DFT results

HSE06 ΔSCF gives a Ga atom (bonded to 3 N at 1.88 to 1.89 Å; 2.3 Å from the defect's centre; 1.1 Å into the Al0.25Ga0.75N from the interface at the metal face (0001) of Al0.25Ga0.75N) at an N vacancy (charge +3; 1.2 Å into the amorphous Si3N4 from the interface at the metal face (0001) of Al0.25Ga0.75N) in a stack of Al0.25Ga0.75N capped with Si3N4 on its polar surfaces (remark: atoms' shifts narrowly missed their lab check; one small model of the interface) a core-level Ga 2p binding-energy shift (relative to the same atom without the defect) of 2.06 eV. HSE06 ΔSCF on r2SCAN geometries gives a Ga atom (neighbours O at 1.83, 1.91 and 1.92 Å; H at 1.53 Å; nearest metal Ga at 3.16 Å; 1.53 Å from the defect) at an O vacancy with one H 4.1 Å away (charge -1; as H on metal; the missing O was bonded to 1 In and 2 Ga; the metals nearest to the vacant site are In at 1.6 Å, In at 1.6 Å, In at 2.9 Å, In at 3.2 Å and Ga at 3.5 Å) in amorphous oxide of In and Ga in the atomic ratio 2:1 (remark: not checked against measurements; a learned potential made the glass; metals trap two of the electrons, and in HSE06 such forms are almost never as stable as charge +1; without the cell's charged background, about 0.2 eV higher per unit of positive charge) a core-level Ga 2p binding-energy shift (relative to its element's mean in the defect-free film) of -0.39 eV. PBEsol ΔSCF on r2SCAN geometries predicts that C substituting for O next to Ga substituting for Zr in baddeleyite (ZrO2) (charge +3, on the O site with 3 Zr at 2.05 to 2.16 Å, atom: Ga with 1 C at 1.92 Å and 4 O at 1.92 to 2.00 Å, part of the defect) (remark: such values missed their lab check, which had only other elements) has a core-level Ga 2p binding-energy shift (relative to Ga on Zr's site at charge -1) of 0.57 eV. r2SCAN ΔSCF predicts that Ti substituting for Ga in GaP (charge +1, atom: Ga with 4 P at 2.35 to 2.39 Å, 3.9 Å from the defect) (remark: such values missed their lab check, which had only other elements; one k-point can split like atoms by about 0.3 eV) has a core-level Ga 2p binding-energy shift (relative to the perfect crystal) of 0.31 eV, an initial-state part of the Ga 2p shift (relative to the perfect crystal) of 0.33 eV and a final-state (screening) part of the Ga 2p shift (relative to the perfect crystal) of -0.02 eV. r2SCAN ΔSCF gives a Ga atom (neighbours O at 1.84, 1.85, 2.06 and 2.09 Å; H at 1.60 Å; nearest metal Zn at 2.98 Å; 1.6 Å from the defect) at an O vacancy holding one H (charge -1; as H on metal; the missing O was bonded to 3 In and 1 Ga; nearest metals Ga at 2.0 Å, In at 2.3 Å, In at 2.3 Å, In at 2.4 Å and Ga at 2.8 Å) in non-crystalline In–Ga–Zn oxide with [In]:[Ga]:[Zn] = 2:3:1 (remark: not checked against measurements; a learned potential made the glass; it may ionize in a larger cell; metals trap two of the electrons, and in HSE06 such forms are almost never as stable as charge +1; includes a lasting rearrangement of the glass; without the cell's charged background, about 0.2 eV higher per unit of positive charge) a core-level Ga 2p binding-energy shift (relative to its element's mean in the defect-free film) of -0.43 eV. HSE06 ΔSCF predicts that a Ga atom (bonded to 3 N at 1.99 to 2.02 Å; 0.0 Å from the defect's centre; 0.6 Å into the GaN from the interface) at a Ga dangling bond (backed by three N) (charge 0; spin moment 1 μB; 0.6 Å into the GaN from the interface) in a stack of SiO2 on (1-100) GaN (remark: atoms' shifts narrowly missed their lab check; one small model of the interface; the mean of any spin-split line) has a core-level Ga 2p binding-energy shift (relative to the same atom without the defect) of 0.18 eV. LAK ΔSCF on r2SCAN geometries predicts that a Ga atom (neighbours O at 1.75, 1.79 and 1.82 Å; nearest metal Ga at 2.84 Å; 2.15 Å from the defect) at an O vacancy (charge +2; the missing O was bonded to 2 Ga; nearest metals Ga at 2.2 Å, Ga at 2.7 Å, Ga at 2.9 Å, In at 3.4 Å and In at 3.5 Å) in amorphous In-Ga oxide (In:Ga = 1:2) (remark: not checked against measurements; a learned potential made the glass; without the cell's charged background, about 0.2 eV higher per unit of positive charge) has a core-level Ga 2p binding-energy shift (relative to its element's mean in the defect-free film) of 1.03 eV. LAK ΔSCF on r2SCAN geometries predicts that a Ga atom (with a share of the trapped electrons; neighbours O at 1.95, 1.97 and 1.98 Å; nearest metal Ga at 2.47 Å; 2.58 Å from the defect) at interstitial H (charge -1; as a hydroxyl; nearest metals Ga at 2.4 Å, Ga at 2.4 Å, Ga at 2.6 Å, Ga at 2.6 Å and Ga at 2.6 Å) in amorphous Ga2O3 (remark: not checked against measurements; a learned potential made the glass; metals trap two of the electrons; includes a lasting rearrangement of the glass; without the cell's charged background, about 0.2 eV higher per unit of positive charge) has a core-level Ga 2p binding-energy shift (relative to its element's mean in the defect-free film) of -0.43 eV. r2SCAN ΔSCF gives a Ga atom (neighbours O at 1.84, 1.88, 1.93, 1.94 and 2.17 Å; nearest metal Zn at 2.90 Å; 2.62 Å from the defect) at interstitial H (charge +1; as a hydroxyl; nearest metals Zn at 2.5 Å, Ga at 2.5 Å, Ga at 2.6 Å, Zn at 2.6 Å and Ga at 2.7 Å) in non-crystalline In–Ga–Zn oxide with [In]:[Ga]:[Zn] = 1:4:1 (remark: not checked against measurements; a learned potential made the glass; without the cell's charged background, about 0.2 eV higher per unit of positive charge) a core-level Ga 2p binding-energy shift (relative to its element's mean in the defect-free film) of 0.23 eV. LAK ΔSCF on r2SCAN geometries predicts that a Ga atom (neighbours O at 1.79, 1.83, 1.83 and 1.87 Å; nearest metal Zn at 3.07 Å) in non-crystalline In–Ga–Zn oxide with [In]:[Ga]:[Zn] = 5:1:3 (defect-free, quenched sample 5) (remark: not checked against measurements; a learned potential made the glass) has a core-level Ga 2p binding-energy shift (relative to its element's mean in the defect-free film) of -0.42 eV. HSE06 ΔSCF on r2SCAN geometries gives a Ga atom (neighbours O at 1.80, 1.85 and 1.86 Å; H at 1.68 Å; nearest metal Ga at 3.08 Å; 1.68 Å from the defect) at an O vacancy holding two H (charge 0; as two H on metals; the missing O was bonded to 3 Ga; nearest metals Ga at 1.9 Å, Ga at 2.0 Å, Ga at 2.1 Å, Ga at 3.7 Å and Ga at 3.9 Å) in amorphous oxide of In and Ga in the atomic ratio 1:5 (remark: not checked against measurements; a learned potential made the glass) a core-level Ga 2p binding-energy shift (relative to its element's mean in the defect-free film) of 0.29 eV. HSE06 ΔSCF on r2SCAN geometries gives the metal atom (of those within 4 Å) whose 1s level changes most at an O vacancy (charge +2) in amorphous In-Ga-Zn oxide (In:Ga:Zn = 1:3:2) (remark: not checked against measurements; a learned potential made the glass; without the cell's charged background, about 0.2 eV higher per unit of positive charge; some sites include a lasting rearrangement of the glass) a core-level Ga 2p binding-energy shift (relative to its element's mean in the defect-free film, mean over 14 sites where that is Ga) of 0.61 eV, a core-level Ga 2p binding-energy shift (relative to its element's mean in the defect-free film, lowest of 14 sites where that is Ga) of 0.17 eV, a core-level Ga 2p binding-energy shift (relative to its element's mean in the defect-free film, highest of 14 sites where that is Ga) of 0.93 eV, a core-level In 3d binding-energy shift (relative to its element's mean in the defect-free film, mean over 6 sites where that is In) of 0.35 eV, a core-level In 3d binding-energy shift (relative to its element's mean in the defect-free film, lowest of 6 sites where that is In) of -0.50 eV and a core-level In 3d binding-energy shift (relative to its element's mean in the defect-free film, highest of 6 sites where that is In) of 0.88 eV. LAK ΔSCF on r2SCAN geometries predicts that a Ga atom (with a share of the trapped electrons; neighbours O at 1.98, 1.98 and 2.12 Å; nearest metal Ga at 3.11 Å; 2.49 Å from the defect) at interstitial H (charge -1; as a hydroxyl; nearest metals Zn at 2.5 Å, Ga at 2.5 Å, Zn at 2.6 Å, Ga at 2.7 Å and Zn at 2.8 Å) in amorphous Ga-Zn oxide (Ga:Zn = 1:2) (remark: not checked against measurements; a learned potential made the glass; it may ionize in a larger cell; metals trap two of the electrons, and in HSE06 such forms are almost never as stable as charge +1; without the cell's charged background, about 0.2 eV higher per unit of positive charge) has a core-level Ga 2p binding-energy shift (relative to its element's mean in the defect-free film) of -1.07 eV. LAK ΔSCF on r2SCAN geometries gives a Ga atom (with a share of the trapped electrons; neighbours O at 1.88, 1.88 and 1.99 Å; nearest metal Zn at 2.50 Å; 2.54 Å from the defect) at interstitial H (charge -1; as a hydroxyl; nearest metals Zn at 2.3 Å, Zn at 2.4 Å, Zn at 2.5 Å, Ga at 2.5 Å and Zn at 2.7 Å) in amorphous oxide of Ga and Zn in the atomic ratio 1:5 (remark: not checked against measurements; a learned potential made the glass; metals trap two of the electrons, and in HSE06 such forms are almost never as stable as charge +1; includes a lasting rearrangement of the glass; without the cell's charged background, about 0.2 eV higher per unit of positive charge) a core-level Ga 2p binding-energy shift (relative to its element's mean in the defect-free film) of -0.21 eV. r2SCAN ΔSCF gives a Ga atom (neighbours O at 1.81, 1.82 and 1.88 Å; H at 1.66 Å; nearest metal Zn at 2.93 Å; 1.66 Å from the defect) at an O vacancy holding two H (charge +2; as one H on metal and a hydroxyl; the missing O was bonded to 2 Ga and 1 Zn; nearest metals Zn at 1.7 Å, Ga at 1.8 Å, Ga at 3.0 Å, Ga at 3.1 Å and Ga at 3.6 Å) in amorphous Ga-Zn oxide (Ga:Zn = 1:1) (remark: not checked against measurements; a learned potential made the glass; includes a lasting rearrangement of the glass; without the cell's charged background, about 0.2 eV higher per unit of positive charge) a core-level Ga 2p binding-energy shift (relative to its element's mean in the defect-free film) of 0.45 eV. r2SCAN ΔSCF on HSE06 geometries predicts that a Ga atom (bonded to 4 O at 1.93 to 2.12 Å; 1.5 Å from the defect's centre; 1.8 Å into the amorphous InGaZnO4 from the interface) at an O vacancy (charge 0; 0.9 Å into the amorphous InGaZnO4 from the interface) in a stack of a-HfO2 on a-InGaZnO4 (remark: atoms' shifts narrowly missed their lab check; one small model of the interface) has a core-level Ga 2p binding-energy shift (relative to the mean line inside the amorphous InGaZnO4 without the defect) of -0.64 eV.